ordered Mg0.5Zn1.5AgF5 (Cm) by LDA -> ΔH_mix relative to Mg2AgF5 (Cmcm) and Zn2AgF5 (Cmcm) 0.096 meV atom⁻¹
MgZnAgF5 (Cmc21) by r²SCAN -> ΔH_mix relative to Mg2AgF5 (Cmcm) and Zn2AgF5 (Cmcm) 0.052 meV atom⁻¹